Computed values

According to r2SCAN shifted to the HSE06 gap, ScAu2O4 (space group C2/c) has a calculated excess of the optical onset over the energy gap of 0.14 eV, an optical absorption edge at 10 μm⁻¹ (direct transitions only) of 1.97 eV, an absorption coefficient at 589 nm from direct transitions of 44 per μm and a photovoltaic efficiency limit of a 0.5 μm film from direct optical transitions of 22.3 %.